First-principles data

| crystal | space group | system | method | remark | result |
|---|---|---|---|---|---|
| WNi2 | P6/mmm | C_i^× center, 36-atom simulation cell, Ni-rich chemical potentials | PET-OMat-S (machine-learned potential) | - | formation energy 0.8 eV |
| SrGa2Al6 | P4/mmm | Si_Al center (site 2 of 3), 1 in every 24 substituted | MACE-MPA-0 (machine-learned potential) | - | substitutional energy 0.5 eV |
| Sc4GeAsTe2 | P2/m | Al substituting for As, 1 in 4 | DFT (r2SCAN) | - | substitutional energy 3.5 eV |
| Ca3Ag2Zn | P4/mmm | Zr_Ca center (next to 4 Ag and 4 Zn), 1 in every 12 substituted | MACE-MPA-0 (machine-learned potential) | - | substitutional energy 0.6 eV |
| HfNbPd | - | (100) thin film, ~8 Å thick, indexed on the ordered crystal's axes, outermost Pd replaced by Ag | DFT (r2SCAN) | - | calculated bandgap 0.0 eV |
| PdAuIn | R-3m | - | DFT (r2SCAN) | - | volume per atom 19 Å³ per atom |
| LaPt | Fm-3m | (110) surface, 4.2 Å film | DFT (r2SCAN) | - | surface energy γ 1.0 J/m2 |
| Ir3Rh2 | I4/mmm | (1 1 0) face, 7.6-Å-thick slab | vdW-DF | - | calculated bandgap 0.0 eV |
| Co2Pt2NiRh2 | Pm | - | DFT (r2SCAN) | doubtful: it includes the strain energy of another functional's geometry | formation energy from the elements 0.0 eV atom⁻¹ |
| RhTeCl | C2/m | sheet, 3 layers | HSEsol | - | ionisation energy 6.0 eV |
| Ga2Mg3Bi3 | Fmmm | - | AM05 | doubtful | electronic density of states near the Fermi level (within about 0.4 eV) 0.373 states/eV per atom |
| ordered WSe1.5Te0.5 | P2/m | - | rVV10 | without LO-TO splitting | highest Γ-point phonon frequency 277 1/cm |
| WMo2Ru3 | P-6m2 | (11-20) face, 5.5-Å-thick slab | DFT (LDA) | - | electronic density of states near the Fermi level (within about 0.2 eV) 1.090 states/eV per atom |
| SbGaTe3 | P21/m | 2D form, number of layers: 2 | HSE06+D3 | - | ionisation energy 5.0 eV |
| rock-salt hafnium mononitride | - | - | PBEsol+SOC | - | electronic density of states near the Fermi level (within about 0.4 eV) 0.302 states/eV per atom |
| FePd2Cu | - | (100) film, about 8 Å thick ({110} on the underlying tetragonal axes), with Ag for the outermost Cu | hybrid DFT (HSE06) | - | vacuum work function 4.5 eV |